According to optB86b-vdW on r2SCAN geometries, solute Li atoms in Mo3Al (Pm-3n) (chemical potentials bounded by the elemental phases or spontaneous vacancy formation, competing compounds not considered) (remark: the same calculation in r2SCAN missed its lab check; this route is in doubt) has an equilibrium activation energy Q for diffusion via Mo vacancies in the Mo-rich limit, measured from its lowest-energy site of 6.43 eV and an equilibrium E_a for Mo-vacancy-assisted diffusion from the ground-state site, Al-rich of 5.44 eV.
According to optB86b-vdW on r2SCAN geometries, solute Rh atoms in moly disilicide (I4/mmm) (chemical potentials bounded by the elemental phases or spontaneous vacancy formation, competing compounds not considered) (remark: the same calculation in r2SCAN missed its lab check; may not be converged with the cell's size; this route is in doubt) has an equilibrium activation energy Q for diffusion via Mo vacancies in the Mo-rich limit, measured from its lowest-energy site of 9.12 eV, an equilibrium E_a for Si-vacancy-assisted diffusion from the ground-state site, Mo-rich of 2.64 eV, an equilibrium E_a for Mo-vacancy-assisted diffusion from the ground-state site, Si-rich of 7.74 eV and an equilibrium activation energy Q for diffusion via Si vacancies in the Si-rich limit, measured from its lowest-energy site of 5.40 eV.
According to RPBE on r2SCAN geometries, solute Ti atoms in molybdenum monocarbide (P-6m2) (chemical potentials bounded by the elemental phases or spontaneous vacancy formation, competing compounds not considered) (remark: the same calculation in r2SCAN missed its lab check) has an equilibrium activation energy Q for diffusion via Mo vacancies in the Mo-rich limit, measured from its lowest-energy site of 8.23 eV and an equilibrium E_a for Mo-vacancy-assisted diffusion from the ground-state site, C-rich of 7.86 eV.
At the PBEsol on r2SCAN geometries level, solute Ga atoms in molybdenum mononitride (Pnma) (chemical potentials bounded by the elemental phases or spontaneous vacancy formation, competing compounds not considered) (remark: the same calculation in r2SCAN missed its lab check; the perfect host can distort, which makes this less sure; this route is in doubt) shows an equilibrium activation energy Q for diffusion via Mo vacancies in the Mo-rich limit, measured from its lowest-energy site of 3.96 eV and an equilibrium E_a for Mo-vacancy-assisted diffusion from the ground-state site, N-rich of 2.89 eV.
At the RPBE on r2SCAN geometries level, dissolved Bi in Mo3Si (Pm-3n) (rich limits set by the pure elements or spontaneous vacancies, ignoring other compounds) (remark: the same calculation in r2SCAN missed its lab check; this route is in doubt) shows an equilibrium activation energy Q for diffusion via Mo vacancies in the Mo-rich limit, measured from its lowest-energy site of 5.78 eV and an equilibrium E_a for Mo-vacancy-assisted diffusion from the ground-state site, Si-rich of 3.74 eV.
At the PBEsol on r2SCAN geometries level, dissolved Zr in MoP (P-6m2) (rich limits set by the pure elements or spontaneous vacancies, ignoring other compounds) (remark: the same calculation in r2SCAN missed its lab check; this route is in doubt) shows an equilibrium activation energy Q for diffusion via Mo vacancies in the Mo-rich limit, measured from its lowest-energy site of 6.52 eV and an equilibrium E_a for Mo-vacancy-assisted diffusion from the ground-state site, P-rich of 5.00 eV.